{"compound": "orthorhombic Y2AgZn4Al3", "space_group": "C222", "system": "Co replacing Zn (site 2 of 3), 1 of 12 replaced", "method": "BEEF-vdW", "remark": "doubtful: it includes the strain energy of another functional's geometry", "substitutional energy [eV]": 0.1}
{"compound": "Ga5Al3PAs7", "space_group": "P1", "system": "Bi substituting for As (site 6 of 7), 1 in 14", "method": "r²SCAN+rVV10", "substitutional energy [eV]": 1.7}
{"compound": "A15 V3Sb", "space_group": "Pm-3n", "system": "Bi replacing Sb, 1 of 8 replaced", "method": "vdW-DF-cx", "remark": "doubtful: it includes the strain energy of another functional's geometry", "substitutional energy [eV]": 1.4}
{"compound": "hexagonal Y2CSe", "space_group": "P6_3/mmc", "system": "Si replacing C, 1 of 8 replaced", "method": "HSE06", "substitutional energy [eV]": 0.7}